cubic YSn3, geometry optimized at the r²SCAN level by GGA-PBEsol → ballistic conductance per area (across the (001) plane) 0.823 ×10¹⁵ S/m², ballistic conductance per area (across the (110) plane) 0.793 ×10¹⁵ S/m², ballistic conductance per area (across the (111) plane) 0.790 ×10¹⁵ S/m²
YPd2Si (Pnma), r2SCAN-relaxed structure, c < b < a by GGA-PBEsol → ballistic conductance per area (across the (111) plane) 0.248 ×10¹⁵ S/m²
LuNiB4 (Pbam), crystal structure from r2SCAN, cell edges c, a, b in order of increasing length by GGA-PBEsol → ballistic conductance per area (across the (111) plane) 0.538 ×10¹⁵ S/m²
hexagonal yttrium disilicide, geometry optimized at the r²SCAN level by r²SCAN (remark: the lattice has imaginary phonons at 295 K in one or more functionals) → ballistic conductance per area (across the (0001) plane) 0.678 ×10¹⁵ S/m², ballistic conductance per area (across the (10-10) plane) 1.03 ×10¹⁵ S/m², ballistic conductance per area (across the (11-20) plane) 1.05 ×10¹⁵ S/m², ballistic conductance per area (across the (10-11) plane) 0.907 ×10¹⁵ S/m²
B2 RuGa (Pm-3m) by r²SCAN (remark: not checked against measurements) → ballistic conductance per area (across the (001) plane) 1.23 ×10¹⁵ S/m², ballistic conductance per area (across the (110) plane) 1.30 ×10¹⁵ S/m², ballistic conductance per area (across the (111) plane) 1.31 ×10¹⁵ S/m², ballistic conductance per area (mean over all planes) 1.29 ×10¹⁵ S/m²
D1a MoNi4, geometry optimized at the r²SCAN level by r2SCAN+SOC → ballistic conductance per area (across the (001) plane) 0.780 ×10¹⁵ S/m², ballistic conductance per area (across the (100) plane) 0.639 ×10¹⁵ S/m², ballistic conductance per area (across the (110) plane) 0.640 ×10¹⁵ S/m², ballistic conductance per area (across the (101) plane) 0.743 ×10¹⁵ S/m², ballistic conductance per area (across the (111) plane) 0.719 ×10¹⁵ S/m²
BaPdSb2 (Cmcm), r2SCAN-relaxed structure, a < c < b by LAK (remark: without dispersion, so weakly bound layers or chains may lie too far apart) → ballistic conductance per area (across the (001) plane) 0.326 ×10¹⁵ S/m², ballistic conductance per area (across the (100) plane) 0.264 ×10¹⁵ S/m², ballistic conductance per area (across the (010) plane) 0.137 ×10¹⁵ S/m², ballistic conductance per area (across the (110) plane) 0.259 ×10¹⁵ S/m², ballistic conductance per area (across the (101) plane) 0.312 ×10¹⁵ S/m², ballistic conductance per area (across the (011) plane) 0.319 ×10¹⁵ S/m²
TiNiSi-type LaPtSn, DFT-r2SCAN optimised structure, b0 < a0 < c0 by GGA-PBEsol → ballistic conductance per area (across the (001) plane) 0.293 ×10¹⁵ S/m², ballistic conductance per area (across the (100) plane) 0.330 ×10¹⁵ S/m², ballistic conductance per area (across the (010) plane) 0.483 ×10¹⁵ S/m², ballistic conductance per area (across the (110) plane) 0.442 ×10¹⁵ S/m², ballistic conductance per area (across the (101) plane) 0.324 ×10¹⁵ S/m², ballistic conductance per area (across the (011) plane) 0.453 ×10¹⁵ S/m²